ordered Co$_5$Si$_{0.5}$Ge$_{0.5}$ (#12) / AM05 (remark: doubtful: it includes the strain energy of another functional's geometry) / ΔH$_f$ -0.12 eV atom⁻¹
ordered Ba$_{0.5}$Sr$_{0.5}$Mg (#123) / r²SCAN / ΔH$_f$ -0.04 eV atom⁻¹
TlSnI3 (R-3) / rVV10 / ΔH$_f$ -0.85 eV atom⁻¹
Cs$_3$Cu$_3$As$_2$ (#166) / PET-OMat-S (machine-learned potential) / ΔH$_f$ -0.28 eV atom⁻¹
FeAu3 (I4/mmm) / HSE / ΔH$_f$ -0.07 eV atom⁻¹
ordered VNbMo$_{0.5}$W$_{0.5}$P$_3$ (#146) / LAK (remark: doubtful: it includes the strain energy of another functional's geometry) / ΔH$_f$ -0.73 eV atom⁻¹
ordered Zn$_{0.5}$Hg$_{0.5}$Se (#65) / PET-MAD-S 1.6 (machine-learned potential) / ΔH$_f$ -0.50 eV atom⁻¹
Rb$_2$MgZn$_2$Se$_4$ (#12) / r²SCAN / ΔH$_f$ -1.20 eV atom⁻¹